DFT results

When MoGaO4 (I41md) is calculated with r2SCAN meta-GGA, the highest spin moment of any atom is 0.611 μ_B.
When Cu$_2$Ti$_3$O$_8$ (#12) is calculated with DFT (PBEsol) (remark: not the ground state), the highest spin moment of any atom is 0.593 μ_B.
We ran r²SCAN+rVV10 on KCr$_5$Se$_8$ (#12) and found that its highest spin moment of any atom is 3.067 μ_B.
We ran DSH on a molybdenum dopant on a titanium site (Mo$_\text{Ti}$) in orthorhombic perovskite CaTiO$_3$ (with 12.5% molybdenum) (remark: doubtful: differences from other cells or methods may come from unequal k-meshes, smearings or other settings) and found that its highest spin moment of any atom is 1.191 μ_B.
We ran HISS on the (110) surface of MnO$_2$ (#87) (20.6 Å thin film) (remark: not the ground state) and found that its highest spin moment of any atom is 2.803 μ_B.
We ran SCAN on a rubidium dopant on a radium site (Rb$_\text{Ra}$) in Ra$_2$ZrSnO$_6$ (#225) (1-in-8 replacement) and found that its highest spin moment of any atom is 0.041 μ_B.
We ran LDA+U on the (110) surface of NiWO$_4$ (#13) (10.6 Å thin film) (remark: not the ground state) and found that its highest spin moment of any atom is 1.691 μ_B.
When the (101) surface of K$_2$MnCl$_4$Br$_2$ (#139) (22.6 Å thin film) is calculated with HSE06 hybrid DFT, the highest spin moment of any atom is 3.333 μ_B.
When the (100) surface of Cs$_2$OsCl$_5$Br (#107) (3.6 Å thin film) is calculated with r2SCAN meta-GGA, the highest spin moment of any atom is 1.354 μ_B.
When a ruthenium dopant on a tin site (Ru$_\text{Sn}$) in LiNbO3-type ZnSnO$_3$ (#161) (1-in-8 replacement) is calculated with DFT (PBEsol) (remark: doubtful: two programs disagree under PBEsol), the highest spin moment of any atom is 1.236 μ_B.
When the (001) surface of CaCoF$_4$ (#88) (8.2 Å thin film) is calculated with HSEsol, the highest spin moment of any atom is 2.673 μ_B.
We ran DFT (PBEsol) on a (010)-oriented film of Cr$_2$O$_3$ (ca. 8 Å thick, outermost chromium exchanged for aluminum) and found that its highest spin moment of any atom is 2.382 μ_B.